Calculated properties

Compound, Functional, Shortest bond from adsorbate Ti to surface N [Å], Shortest bond from adsorbate Ti to surface Ti [Å], Shortest bond from adsorbate H to surface Ti [Å], Ti-H bond length within the adsorbate [Å]
TiH adsorbed on the N/Ti termination of TiN(100), rev-vdW-DF2, 1.87, 2.77, 1.94, 1.85